Relaxed structures from a DFT study of an adatom of I on free-standing monolayer 2H-MoTe2

They can include metastable forms and reference structures, such as a clean host or a free molecule. Learned potentials proposed many of the starting structures, and made any amorphous part.

A slab (IMo36Te72, charge +2, net moment 1 μB), relaxed in r2SCAN+rVV10:
109
Lattice="21.2375 0 0 -10.6187 18.3922 0 0 0 20" pbc="T T F"
Te 3.542 2.043 7.027
Te 7.083 2.043 6.993
Te 10.617 2.046 6.996
Te 14.161 2.044 7.022
Te 0.015 2.067 6.975
Te 17.682 2.066 6.975
Te -1.767 5.096 7.031
Te 1.777 5.117 6.991
Te 5.313 5.111 6.993
Te 8.853 5.109 6.998
Te 12.387 5.109 6.993
Te 15.921 5.119 6.995
Te -3.538 8.173 6.997
Te 0 8.175 6.999
Te 3.543 8.174 7.003
Te 7.082 8.17 6.996
Te 10.62 8.172 6.993
Te 14.162 8.176 7.003
Te -5.308 11.24 6.997
Te -1.767 11.24 7.005
Te 1.772 11.239 7
Te 5.305 11.23 6.993
Te 8.852 11.241 7.024
Te 12.394 11.228 6.995
Te -7.088 14.312 7.032
Te -3.539 14.303 6.999
Te 0.001 14.306 6.999
Te 3.553 14.311 7.028
Te 7.068 14.278 6.98
Te 10.631 14.281 6.974
Te -8.821 17.37 6.975
Te -5.297 17.371 6.992
Te -1.768 17.37 7.003
Te 1.759 17.369 6.994
Te 5.28 17.373 6.979
Te 8.851 17.371 7.139
Mo 7.078 0.002 8.797
Mo 10.622 0.005 8.797
Mo 0.148 0.084 8.811
Mo 17.558 0.082 8.812
Mo 19.466 3.011 8.807
Mo 1.747 3.09 8.803
Mo 5.33 3.076 8.797
Mo 8.846 3.064 8.795
Mo 12.379 3.072 8.797
Mo 15.952 3.088 8.803
Mo 0.026 6.135 8.801
Mo 3.541 6.125 8.797
Mo 7.08 6.127 8.795
Mo 10.625 6.135 8.794
Mo 14.151 6.129 8.797
Mo 17.681 6.135 8.801
Mo -5.3 9.201 8.798
Mo -1.772 9.191 8.799
Mo 1.769 9.194 8.799
Mo 5.317 9.197 8.798
Mo 8.852 9.181 8.798
Mo 12.385 9.19 8.797
Mo 3.547 12.244 8.802
Mo 14.154 12.241 8.801
Mo -3.543 12.26 8.799
Mo 0.008 12.265 8.799
Mo 7.05 12.262 8.804
Mo 10.653 12.273 8.804
Mo 8.852 15.163 8.812
Mo -5.291 15.346 8.801
Mo -1.772 15.323 8.799
Mo 1.76 15.338 8.802
Mo 5.354 15.353 8.808
Mo 12.342 15.352 8.808
Mo -7.071 18.357 8.804
Mo 3.526 18.366 8.804
Te 8.852 17.371 10.289
Te 3.549 2.047 10.576
Te 7.086 2.044 10.599
Te 10.615 2.048 10.596
Te 14.154 2.048 10.581
Te 0.021 2.082 10.635
Te 17.676 2.08 10.636
Te -1.767 5.102 10.576
Te 1.781 5.124 10.61
Te 5.315 5.113 10.598
Te 8.853 5.11 10.59
Te 12.385 5.111 10.599
Te 15.917 5.126 10.605
Te -3.539 8.175 10.601
Te 0 8.177 10.599
Te 3.543 8.174 10.592
Te 7.082 8.167 10.597
Te 10.62 8.169 10.6
Te 14.162 8.175 10.592
Te -5.306 11.239 10.602
Te -1.767 11.239 10.593
Te 1.77 11.237 10.6
Te 5.301 11.223 10.609
Te 8.853 11.232 10.58
Te 12.398 11.221 10.607
Te -7.082 14.309 10.576
Te -3.537 14.302 10.6
Te -0.001 14.305 10.6
Te 3.548 14.308 10.58
Te 7.059 14.265 10.633
Te 10.64 14.268 10.638
Te -8.805 17.369 10.637
Te -5.29 17.372 10.61
Te -1.768 17.371 10.592
Te 1.751 17.37 10.608
Te 5.265 17.372 10.633
I 8.853 17.376 13.026

A slab (IMo36Te72, charge +1), relaxed in r2SCAN+rVV10:
109
Lattice="21.2375 0 0 -10.6187 18.3922 0 0 0 20" pbc="T T F"
Te 3.542 2.045 7.027
Te 7.083 2.047 6.993
Te 10.617 2.046 6.993
Te 14.158 2.044 7.028
Te 0.018 2.069 6.975
Te 17.682 2.068 6.976
Te -1.77 5.096 7.034
Te 1.777 5.121 6.992
Te 5.313 5.11 6.993
Te 8.85 5.109 7.005
Te 12.386 5.11 6.993
Te 15.921 5.12 6.993
Te -3.539 8.174 6.998
Te 0 8.174 6.998
Te 3.54 8.174 7.009
Te 7.08 8.171 6.993
Te 10.618 8.171 6.993
Te 14.159 8.174 7.009
Te -5.309 11.24 6.997
Te -1.769 11.239 7.012
Te 1.77 11.24 6.997
Te 5.304 11.228 6.991
Te 8.849 11.239 7.026
Te 12.395 11.227 6.992
Te -7.089 14.311 7.031
Te -3.539 14.305 6.997
Te 0.001 14.305 6.997
Te 3.551 14.312 7.032
Te 7.067 14.279 6.974
Te 10.633 14.279 6.974
Te -8.818 17.373 6.974
Te -5.295 17.371 6.991
Te -1.768 17.371 7.008
Te 1.758 17.371 6.992
Te 5.281 17.373 6.975
Te 8.85 17.371 7.136
Mo 7.075 0.009 8.796
Mo 10.626 0.009 8.796
Mo 0.145 0.083 8.807
Mo 17.555 0.083 8.808
Mo 19.469 3.009 8.805
Mo 1.748 3.093 8.801
Mo 5.328 3.076 8.796
Mo 8.85 3.057 8.794
Mo 12.371 3.076 8.797
Mo 15.952 3.093 8.803
Mo 0.023 6.137 8.8
Mo 3.545 6.122 8.796
Mo 7.073 6.135 8.794
Mo 10.627 6.135 8.794
Mo 14.154 6.121 8.797
Mo 17.676 6.137 8.8
Mo -5.301 9.201 8.798
Mo -1.77 9.184 8.798
Mo 1.762 9.201 8.797
Mo 5.32 9.197 8.796
Mo 8.849 9.176 8.796
Mo 12.378 9.196 8.796
Mo 3.546 12.239 8.799
Mo 14.153 12.239 8.799
Mo -3.549 12.267 8.798
Mo 0.011 12.268 8.797
Mo 7.045 12.268 8.8
Mo 10.654 12.267 8.801
Mo 8.85 15.162 8.807
Mo -5.292 15.343 8.799
Mo -1.769 15.317 8.797
Mo 1.754 15.344 8.799
Mo 5.359 15.355 8.804
Mo 12.342 15.355 8.803
Mo -7.065 18.359 8.801
Mo 3.528 18.359 8.802
Te 8.851 17.371 10.274
Te 3.549 2.048 10.572
Te 7.085 2.047 10.597
Te 10.615 2.047 10.598
Te 14.151 2.048 10.573
Te 0.025 2.082 10.63
Te 17.676 2.081 10.631
Te -1.769 5.101 10.571
Te 1.782 5.126 10.606
Te 5.316 5.111 10.597
Te 8.849 5.109 10.582
Te 12.383 5.111 10.598
Te 15.918 5.126 10.607
Te -3.539 8.176 10.6
Te 0.001 8.176 10.599
Te 3.541 8.174 10.584
Te 7.08 8.169 10.597
Te 10.618 8.169 10.597
Te 14.157 8.174 10.584
Te -5.308 11.239 10.599
Te -1.769 11.24 10.584
Te 1.769 11.239 10.599
Te 5.301 11.222 10.605
Te 8.85 11.231 10.572
Te 12.398 11.222 10.605
Te -7.084 14.309 10.57
Te -3.538 14.305 10.598
Te -0.001 14.305 10.599
Te 3.547 14.309 10.57
Te 7.058 14.266 10.629
Te 10.642 14.266 10.629
Te -8.802 17.371 10.629
Te -5.288 17.372 10.605
Te -1.769 17.372 10.584
Te 1.75 17.371 10.606
Te 5.266 17.371 10.63
I 8.859 17.365 13.026

A slab (IMo36Te72, net moment 1 μB), relaxed in r2SCAN+rVV10:
109
Lattice="21.2375 0 0 -10.6187 18.3922 0 0 0 20" pbc="T T F"
Te 17.695 2.054 6.748
Te -8.84 17.369 6.75
Te 5.3 17.37 6.748
Te 0.005 2.048 6.753
Te 3.539 2.044 6.764
Te 7.08 2.044 6.755
Te 10.619 2.044 6.755
Te 14.159 2.044 6.764
Te -1.767 5.105 6.768
Te 1.772 5.111 6.758
Te 5.31 5.11 6.756
Te 8.849 5.11 6.759
Te 12.389 5.11 6.755
Te 15.928 5.114 6.755
Te -3.537 8.175 6.758
Te 0.002 8.174 6.759
Te 3.541 8.175 6.763
Te 7.08 8.175 6.757
Te 10.619 8.175 6.755
Te 14.161 8.176 6.76
Te -5.307 11.24 6.758
Te -1.767 11.24 6.763
Te 1.772 11.24 6.76
Te 5.31 11.238 6.759
Te 8.849 11.241 6.766
Te 12.393 11.238 6.755
Te -7.081 14.307 6.767
Te -3.538 14.304 6.758
Te 0.003 14.304 6.759
Te 3.545 14.307 6.77
Te 7.079 14.3 6.754
Te 10.626 14.299 6.751
Te -5.304 17.369 6.753
Te -1.768 17.369 6.76
Te 1.767 17.369 6.755
Te 8.85 17.371 6.795
Mo 17.653 0.027 8.548
Mo 0.043 0.019 8.557
Mo 7.079 0.002 8.551
Mo 10.621 0.002 8.552
Mo 1.764 3.072 8.555
Mo 5.314 3.068 8.551
Mo 8.85 3.063 8.55
Mo 12.384 3.069 8.551
Mo 15.934 3.075 8.552
Mo 19.468 3.05 8.556
Mo 0.007 6.133 8.555
Mo 3.542 6.128 8.554
Mo 7.078 6.133 8.552
Mo 10.622 6.133 8.551
Mo 14.158 6.129 8.551
Mo 17.693 6.133 8.554
Mo -5.305 9.198 8.553
Mo -1.767 9.193 8.555
Mo 1.769 9.198 8.556
Mo 5.314 9.197 8.555
Mo 8.85 9.192 8.553
Mo 12.388 9.197 8.551
Mo -7.078 12.256 8.554
Mo -3.54 12.263 8.554
Mo 0.005 12.263 8.555
Mo 3.543 12.256 8.557
Mo 7.071 12.265 8.557
Mo 10.631 12.262 8.552
Mo -5.303 15.331 8.553
Mo -1.768 15.324 8.553
Mo 1.767 15.332 8.555
Mo 5.324 15.336 8.558
Mo 8.855 15.282 8.558
Mo 12.379 15.334 8.556
Mo -7.073 18.383 8.55
Mo 3.535 18.383 8.553
Te 3.542 2.042 10.341
Te 7.081 2.044 10.347
Te 10.618 2.045 10.347
Te 14.157 2.046 10.34
Te -1.769 5.106 10.343
Te 5.312 5.108 10.349
Te 8.85 5.109 10.343
Te 12.388 5.11 10.347
Te -3.538 8.174 10.35
Te 3.542 8.174 10.347
Te 7.082 8.173 10.35
Te 10.62 8.174 10.348
Te 14.159 8.175 10.344
Te -5.307 11.24 10.35
Te -1.768 11.24 10.347
Te 8.853 11.239 10.343
Te -7.079 14.306 10.344
Te -3.538 14.305 10.35
Te 3.543 14.308 10.344
Te -5.304 17.371 10.35
Te -1.769 17.371 10.344
Te 8.852 17.37 10.25
Te 0.007 2.052 10.363
Te 17.69 2.058 10.359
Te 1.773 5.112 10.353
Te 15.926 5.114 10.35
Te 0.001 8.174 10.352
Te 1.771 11.24 10.352
Te 5.31 11.236 10.354
Te 12.393 11.236 10.35
Te 0.001 14.306 10.351
Te 7.076 14.296 10.364
Te 10.629 14.29 10.363
Te -8.829 17.372 10.362
Te 1.765 17.372 10.351
Te 5.295 17.372 10.36
I 9.379 17.064 13.252

A slab (IMo36Te72, net moment 1 μB), relaxed in r2SCAN+rVV10:
109
Lattice="21.2375 0 0 -10.6187 18.3922 0 0 0 20" pbc="T T F"
Te -0.009 2.038 6.798
Te 3.542 2.037 6.751
Te 7.075 2.037 6.757
Te 10.61 2.037 6.761
Te 14.145 2.036 6.756
Te 17.681 2.037 6.753
Te -1.782 5.107 6.757
Te 1.766 5.114 6.751
Te 5.301 5.104 6.765
Te 8.842 5.104 6.757
Te 12.381 5.104 6.757
Te 15.921 5.104 6.767
Te -3.549 8.171 6.761
Te -0.01 8.164 6.771
Te 3.532 8.173 6.757
Te 7.072 8.17 6.757
Te 10.611 8.17 6.76
Te 14.15 8.17 6.758
Te -5.318 11.235 6.764
Te -1.779 11.233 6.762
Te 1.76 11.234 6.76
Te 5.3 11.235 6.761
Te 8.841 11.235 6.757
Te 12.381 11.235 6.758
Te -7.087 14.298 6.76
Te -3.549 14.3 6.762
Te -0.01 14.299 6.764
Te 3.53 14.3 6.759
Te 7.067 14.297 6.756
Te 10.612 14.301 6.766
Te -8.856 17.36 6.757
Te -5.322 17.366 6.77
Te -1.78 17.364 6.76
Te 1.761 17.364 6.759
Te 5.304 17.367 6.768
Te 8.835 17.36 6.753
Mo 3.518 0.003 8.559
Mo 7.074 -0.001 8.556
Mo 17.7 0.001 8.558
Mo 1.807 3.086 8.551
Mo 5.307 3.052 8.555
Mo 8.84 3.062 8.553
Mo 12.381 3.061 8.553
Mo 15.914 3.051 8.552
Mo 19.417 3.078 8.561
Mo -3.541 6.131 8.558
Mo -0.008 6.11 8.56
Mo 3.527 6.135 8.555
Mo 7.076 6.129 8.553
Mo 10.611 6.124 8.552
Mo 14.146 6.128 8.554
Mo -1.784 9.192 8.558
Mo 1.767 9.192 8.556
Mo 5.302 9.189 8.553
Mo 8.839 9.193 8.552
Mo 12.382 9.192 8.554
Mo 15.919 9.188 8.556
Mo -3.546 12.257 8.557
Mo -0.009 12.253 8.557
Mo 3.528 12.257 8.555
Mo 7.072 12.257 8.553
Mo 10.611 12.252 8.554
Mo 14.147 12.257 8.556
Mo -8.849 15.325 8.558
Mo -5.32 15.316 8.558
Mo -1.781 15.322 8.557
Mo 1.762 15.322 8.556
Mo 5.301 15.316 8.555
Mo 8.829 15.322 8.552
Mo 10.605 18.343 8.561
Mo -0.009 18.384 8.555
Mo 3.526 18.39 8.555
Te -0.011 2.037 10.255
Te 10.611 2.039 10.346
Te 5.304 5.105 10.343
Te 8.842 5.105 10.349
Te 12.379 5.104 10.349
Te 15.917 5.102 10.345
Te -0.008 8.166 10.346
Te 7.073 8.17 10.349
Te 10.61 8.169 10.345
Te -5.319 11.234 10.349
Te 5.302 11.235 10.346
Te 8.84 11.234 10.348
Te -0.009 14.3 10.349
Te 10.608 14.299 10.344
Te -5.32 17.367 10.346
Te 5.302 17.366 10.345
Te 3.548 2.04 10.362
Te 7.077 2.039 10.353
Te 14.145 2.038 10.352
Te 17.67 2.039 10.364
Te -1.784 5.112 10.366
Te 1.771 5.117 10.362
Te -3.551 8.172 10.355
Te 3.535 8.174 10.353
Te 14.148 8.169 10.351
Te -1.778 11.234 10.353
Te 1.761 11.234 10.352
Te 12.379 11.234 10.351
Te -7.087 14.296 10.355
Te -3.548 14.3 10.353
Te 3.531 14.299 10.351
Te 7.068 14.296 10.352
Te 8.831 17.348 10.364
Te -8.853 17.356 10.366
Te -1.778 17.365 10.352
Te 1.761 17.365 10.351
I -0.574 1.709 13.249

A slab (IMo36Te72, charge +1), relaxed in HSE06:
109
Lattice="21.0747 0 0 -10.5374 18.2512 0 0 0 20" pbc="T T F"
Te 0.017 2.047 6.983
Te 3.512 2.027 7.036
Te 7.028 2.03 6.991
Te 10.537 2.03 6.991
Te 14.053 2.027 7.037
Te 17.547 2.048 6.983
Te -1.755 5.053 7.042
Te 1.763 5.08 6.992
Te 5.273 5.07 6.991
Te 8.782 5.07 7.008
Te 12.292 5.071 6.991
Te 15.801 5.081 6.992
Te -3.511 8.111 6.996
Te 0.001 8.111 6.996
Te 3.514 8.112 7.013
Te 7.027 8.109 6.991
Te 10.538 8.109 6.991
Te 14.051 8.112 7.013
Te 5.263 11.143 6.992
Te 12.301 11.143 6.992
Te -5.268 11.154 6.996
Te -1.755 11.153 7.015
Te 1.758 11.154 6.996
Te 8.782 11.156 7.036
Te -7.038 14.204 7.042
Te -3.512 14.195 6.996
Te 0.002 14.195 6.996
Te 3.528 14.204 7.042
Te 7.017 14.172 6.983
Te 10.548 14.172 6.983
Te -8.755 17.241 6.983
Te -5.255 17.237 6.992
Te -1.755 17.237 7.013
Te 1.745 17.237 6.992
Te 5.244 17.241 6.983
Te 8.782 17.237 7.159
Mo 7.017 0.01 8.789
Mo 10.548 0.011 8.79
Mo 0.147 0.084 8.816
Mo 17.416 0.085 8.816
Mo 8.782 3.029 8.786
Mo 19.32 2.977 8.805
Mo 1.729 3.074 8.799
Mo 5.292 3.054 8.79
Mo 12.273 3.055 8.79
Mo 15.836 3.075 8.799
Mo 0.028 6.093 8.794
Mo 3.518 6.07 8.789
Mo 7.015 6.09 8.786
Mo 10.55 6.09 8.786
Mo 14.047 6.07 8.789
Mo 17.537 6.093 8.794
Mo -5.255 9.133 8.79
Mo -1.755 9.11 8.791
Mo 1.745 9.133 8.79
Mo 5.284 9.129 8.789
Mo 8.783 9.101 8.79
Mo 12.281 9.129 8.789
Mo 3.519 12.14 8.795
Mo 14.045 12.14 8.794
Mo -3.525 12.175 8.791
Mo 0.015 12.175 8.791
Mo 6.984 12.176 8.799
Mo 10.581 12.176 8.799
Mo 8.782 15.04 8.816
Mo -5.246 15.228 8.794
Mo -1.755 15.195 8.79
Mo 1.736 15.228 8.795
Mo 5.326 15.242 8.805
Mo 12.239 15.242 8.805
Mo -7.01 18.21 8.799
Mo 3.5 18.21 8.799
Te 8.781 17.237 10.288
Te 3.523 2.033 10.556
Te 7.031 2.031 10.585
Te 10.533 2.032 10.585
Te 14.042 2.034 10.556
Te 0.027 2.071 10.627
Te 17.538 2.071 10.627
Te -1.755 5.064 10.554
Te 1.769 5.09 10.596
Te 5.276 5.073 10.585
Te 8.782 5.07 10.563
Te 12.289 5.073 10.585
Te 15.796 5.09 10.596
Te -3.511 8.115 10.587
Te 0.001 8.115 10.587
Te 3.514 8.111 10.566
Te 7.027 8.105 10.585
Te 10.538 8.105 10.585
Te 14.05 8.111 10.566
Te 5.258 11.133 10.597
Te 8.783 11.143 10.556
Te 12.307 11.134 10.596
Te -5.265 11.152 10.587
Te -1.755 11.153 10.566
Te 1.755 11.152 10.587
Te -7.028 14.198 10.555
Te -3.509 14.194 10.587
Te -0.001 14.194 10.587
Te 3.518 14.198 10.555
Te 7.002 14.151 10.627
Te 10.563 14.152 10.627
Te -8.73 17.238 10.627
Te -5.244 17.237 10.596
Te -1.755 17.238 10.566
Te 1.734 17.237 10.597
Te 5.219 17.239 10.627
I 8.779 17.238 13.017

A slab (IMo36Te72, net moment 1 μB), relaxed in HSE06:
109
Lattice="21.0747 0 0 -10.5374 18.2512 0 0 0 20" pbc="T T F"
Te 0.004 2.028 6.739
Te 3.51 2.027 6.745
Te 7.024 2.028 6.732
Te 10.537 2.028 6.731
Te 14.051 2.027 6.742
Te 17.559 2.033 6.733
Te -1.755 5.063 6.747
Te 1.757 5.07 6.736
Te 5.268 5.07 6.733
Te 8.781 5.07 6.735
Te 12.294 5.07 6.731
Te 15.806 5.073 6.733
Te -3.511 8.111 6.735
Te 0.001 8.11 6.736
Te 3.513 8.112 6.739
Te 7.025 8.112 6.733
Te 10.537 8.112 6.732
Te 14.051 8.112 6.736
Te -5.268 11.154 6.734
Te -1.755 11.153 6.739
Te 1.758 11.154 6.736
Te 5.269 11.153 6.736
Te 8.781 11.156 6.744
Te 12.296 11.152 6.733
Te -7.029 14.198 6.747
Te -3.512 14.195 6.734
Te 0.002 14.195 6.735
Te 3.519 14.198 6.747
Te 7.027 14.193 6.738
Te 10.54 14.192 6.736
Te -8.777 17.236 6.736
Te -5.266 17.236 6.733
Te -1.756 17.236 6.736
Te 1.754 17.236 6.733
Te 5.263 17.237 6.733
Te 8.782 17.237 6.783
Mo 0.037 0.016 8.54
Mo 7.024 0.001 8.521
Mo 10.539 0.002 8.521
Mo 17.522 0.023 8.53
Mo 1.75 3.048 8.529
Mo 5.273 3.045 8.522
Mo 8.781 3.039 8.52
Mo 12.289 3.045 8.521
Mo 19.318 3.027 8.531
Mo 15.811 3.051 8.525
Mo 0.007 6.085 8.526
Mo 3.514 6.081 8.523
Mo 7.023 6.085 8.521
Mo 10.54 6.085 8.52
Mo 14.049 6.082 8.521
Mo 17.557 6.085 8.524
Mo -5.265 9.127 8.522
Mo -1.755 9.122 8.524
Mo 1.754 9.127 8.524
Mo 5.272 9.127 8.523
Mo 8.781 9.12 8.522
Mo 12.292 9.126 8.521
Mo -3.514 12.168 8.523
Mo 0.004 12.169 8.524
Mo 3.515 12.161 8.526
Mo 7.016 12.17 8.528
Mo 10.549 12.168 8.525
Mo 14.05 12.161 8.524
Mo -5.263 15.213 8.524
Mo -1.755 15.206 8.522
Mo 1.753 15.214 8.524
Mo 5.282 15.217 8.531
Mo 8.786 15.169 8.539
Mo 12.283 15.215 8.532
Mo -7.019 18.241 8.525
Mo 3.507 18.242 8.525
Te 8.783 17.236 10.243
Te 0.007 2.04 10.33
Te 3.516 2.028 10.307
Te 7.027 2.028 10.31
Te 10.536 2.029 10.309
Te 14.047 2.03 10.305
Te 17.553 2.044 10.326
Te -1.756 5.069 10.308
Te 1.76 5.074 10.317
Te 5.271 5.07 10.311
Te 8.782 5.07 10.305
Te 12.292 5.071 10.309
Te 15.803 5.076 10.314
Te -3.512 8.112 10.312
Te 0.001 8.112 10.313
Te 3.514 8.111 10.308
Te 7.026 8.11 10.311
Te 10.538 8.11 10.31
Te 14.05 8.112 10.306
Te 5.267 11.148 10.317
Te 12.298 11.148 10.314
Te -5.267 11.153 10.312
Te -1.755 11.153 10.308
Te 1.756 11.153 10.313
Te 8.784 11.151 10.307
Te -7.023 14.194 10.308
Te -3.511 14.195 10.312
Te 0 14.195 10.312
Te 3.513 14.196 10.308
Te 7.018 14.183 10.33
Te 10.548 14.177 10.331
Te -8.76 17.237 10.331
Te -5.262 17.237 10.314
Te -1.756 17.237 10.306
Te 1.749 17.238 10.314
Te 5.25 17.238 10.327
I 9.3 16.935 13.269

A slab (IMo36Te72, charge -1), relaxed in r2SCAN+rVV10:
109
Lattice="21.2375 0 0 -10.6187 18.3922 0 0 0 20" pbc="T T F"
Te 0.001 2.028 6.739
Te 3.532 2.046 6.716
Te 7.076 2.041 6.714
Te 10.62 2.04 6.712
Te 14.164 2.041 6.715
Te 17.707 2.046 6.716
Te -1.764 5.105 6.727
Te 1.766 5.106 6.727
Te 5.305 5.112 6.717
Te 8.847 5.111 6.712
Te 12.393 5.111 6.713
Te 15.935 5.111 6.717
Te -3.535 8.176 6.725
Te 0.001 8.175 6.728
Te 3.537 8.177 6.725
Te 7.075 8.178 6.717
Te 10.62 8.18 6.714
Te 14.164 8.178 6.717
Te -5.309 11.246 6.726
Te -1.768 11.24 6.728
Te 1.771 11.24 6.728
Te 5.311 11.246 6.728
Te 8.844 11.246 6.716
Te 12.396 11.246 6.716
Te -7.092 14.313 6.739
Te -3.544 14.303 6.727
Te 0.001 14.301 6.725
Te 3.546 14.303 6.728
Te 7.094 14.313 6.74
Te 10.619 14.319 6.736
Te -8.859 17.364 6.736
Te -5.31 17.363 6.715
Te -1.769 17.364 6.717
Te 1.772 17.364 6.717
Te 5.312 17.362 6.717
Te 8.861 17.364 6.737
Mo 3.544 0.002 8.499
Mo 17.695 0.002 8.501
Mo -1.768 3.064 8.522
Mo 1.77 3.065 8.522
Mo 5.307 3.067 8.506
Mo 8.849 3.065 8.503
Mo 12.39 3.065 8.504
Mo 15.933 3.067 8.508
Mo -3.537 6.131 8.516
Mo 0.001 6.133 8.522
Mo 3.538 6.131 8.516
Mo 7.078 6.132 8.508
Mo 10.62 6.132 8.503
Mo 14.162 6.132 8.508
Mo -5.307 9.198 8.515
Mo -1.767 9.197 8.521
Mo 1.77 9.197 8.521
Mo 5.309 9.198 8.516
Mo 8.847 9.198 8.507
Mo 12.392 9.198 8.507
Mo -7.078 12.263 8.521
Mo -3.537 12.26 8.521
Mo 0.001 12.26 8.521
Mo 3.539 12.261 8.522
Mo 7.081 12.263 8.522
Mo 10.62 12.259 8.5
Mo -5.31 15.327 8.521
Mo -1.769 15.325 8.516
Mo 1.771 15.325 8.516
Mo 5.312 15.327 8.523
Mo 8.861 15.332 8.546
Mo 12.379 15.332 8.545
Mo -3.539 18.389 8.506
Mo 0.001 18.39 8.508
Mo 3.541 18.388 8.508
Mo 10.62 18.381 8.545
Te 0.001 2.04 10.328
Te 3.543 2.037 10.307
Te 7.079 2.043 10.297
Te 10.62 2.045 10.298
Te 14.161 2.043 10.298
Te 17.697 2.037 10.308
Te -1.769 5.107 10.314
Te 1.772 5.107 10.314
Te 5.311 5.106 10.304
Te 8.851 5.109 10.297
Te 12.389 5.109 10.298
Te 15.928 5.107 10.304
Te -3.54 8.174 10.311
Te 0.001 8.174 10.316
Te 3.542 8.173 10.311
Te 7.083 8.175 10.304
Te 10.62 8.176 10.298
Te 14.157 8.175 10.304
Te -5.311 11.24 10.314
Te -1.769 11.24 10.316
Te 1.771 11.24 10.317
Te 5.313 11.24 10.314
Te 8.857 11.242 10.307
Te 12.383 11.242 10.306
Te -7.081 14.307 10.327
Te -3.541 14.307 10.313
Te 0.001 14.307 10.311
Te 3.542 14.307 10.314
Te 7.084 14.306 10.328
Te 10.62 14.29 10.346
Te -8.834 17.378 10.345
Te -5.313 17.376 10.307
Te -1.771 17.373 10.304
Te 1.772 17.373 10.305
Te 5.315 17.376 10.308
Te 8.837 17.378 10.345
I 10.622 16.344 13.288

A slab (IMo36Te72, charge -1, net moment 2 μB), relaxed in r2SCAN+rVV10:
109
Lattice="21.2375 0 0 -10.6187 18.3922 0 0 0 20" pbc="T T F"
Te 0.001 2.033 6.74
Te 3.538 2.048 6.723
Te 7.077 2.041 6.723
Te 10.62 2.041 6.719
Te 14.162 2.043 6.723
Te 17.702 2.049 6.721
Te -1.767 5.105 6.742
Te 1.766 5.105 6.74
Te 5.307 5.112 6.723
Te 8.848 5.11 6.718
Te 12.391 5.111 6.72
Te 15.931 5.114 6.726
Te -3.538 8.176 6.74
Te -0.002 8.175 6.74
Te 3.536 8.175 6.734
Te 7.075 8.175 6.721
Te 10.62 8.178 6.723
Te 14.164 8.177 6.727
Te -5.311 11.244 6.744
Te -1.77 11.238 6.741
Te 1.766 11.238 6.737
Te 5.311 11.244 6.736
Te 8.845 11.24 6.719
Te 12.396 11.24 6.724
Te -7.086 14.309 6.741
Te -3.545 14.303 6.743
Te -0.001 14.3 6.735
Te 3.544 14.304 6.735
Te 7.089 14.31 6.733
Te 10.622 14.31 6.744
Te -8.853 17.366 6.747
Te -5.305 17.364 6.724
Te -1.767 17.365 6.725
Te 1.768 17.366 6.722
Te 5.308 17.365 6.718
Te 8.857 17.367 6.744
Mo 3.556 0.008 8.51
Mo 10.62 -0.001 8.514
Mo 17.685 0.008 8.506
Mo -1.765 3.054 8.53
Mo 1.766 3.055 8.53
Mo 5.308 3.07 8.514
Mo 8.851 3.066 8.509
Mo 12.389 3.067 8.509
Mo 15.932 3.07 8.514
Mo 0 6.133 8.531
Mo 3.542 6.129 8.523
Mo 7.08 6.133 8.513
Mo 10.619 6.13 8.51
Mo 14.158 6.132 8.517
Mo 17.695 6.13 8.527
Mo -1.77 9.196 8.534
Mo 1.769 9.195 8.53
Mo 5.312 9.194 8.521
Mo 8.843 9.197 8.512
Mo 12.394 9.197 8.516
Mo 15.925 9.195 8.529
Mo 10.618 12.244 8.508
Mo -3.536 12.259 8.534
Mo 0 12.261 8.532
Mo 3.536 12.26 8.526
Mo 7.088 12.27 8.524
Mo 14.15 12.271 8.533
Mo -8.849 15.325 8.546
Mo -5.32 15.328 8.533
Mo -1.769 15.329 8.526
Mo 1.77 15.329 8.521
Mo 5.321 15.327 8.524
Mo 8.849 15.324 8.54
Mo -10.618 18.39 8.545
Mo -3.536 18.388 8.515
Mo 3.538 18.387 8.511
Te 0.001 2.044 10.337
Te 3.548 2.043 10.314
Te 7.082 2.045 10.301
Te 10.62 2.045 10.302
Te 14.158 2.043 10.299
Te 17.692 2.04 10.314
Te -1.772 5.104 10.318
Te 1.774 5.106 10.318
Te 5.315 5.108 10.31
Te 8.851 5.108 10.302
Te 12.385 5.107 10.304
Te 15.923 5.106 10.313
Te -3.543 8.172 10.322
Te 0.001 8.173 10.326
Te 3.544 8.173 10.316
Te 7.082 8.173 10.309
Te 10.617 8.173 10.301
Te 14.154 8.172 10.315
Te -5.314 11.239 10.321
Te -1.768 11.239 10.328
Te 1.771 11.239 10.323
Te 5.314 11.24 10.312
Te 8.853 11.235 10.312
Te 12.381 11.235 10.316
Te -7.078 14.305 10.341
Te -3.54 14.309 10.32
Te 0.003 14.309 10.318
Te 3.543 14.309 10.313
Te 7.077 14.304 10.333
Te 10.617 14.286 10.324
Te -8.836 17.377 10.324
Te -5.305 17.377 10.316
Te -1.766 17.375 10.311
Te 1.771 17.374 10.309
Te 5.309 17.375 10.31
Te 8.835 17.376 10.321
I 10.639 16.398 13.282
